With HSE06 on r2SCAN geometries, we obtain for an O atom (bonded to 2 Ga and 1 Zn; 3.36 Å from the defect) at interstitial H (charge -1; as H on metal; nearest metals Ga at 1.7 Å, Ga at 2.0 Å, Zn at 2.9 Å, Ga at 2.9 Å and Ga at 3.4 Å) in a-InGaZnO4 at a low density of 5.53 g/cm³ (remark: such values missed their lab check; a learned potential made the glass; usually not the lowest form at this charge; includes a lasting rearrangement of the glass) a C_Q(¹⁷O) of 4.67 MHz.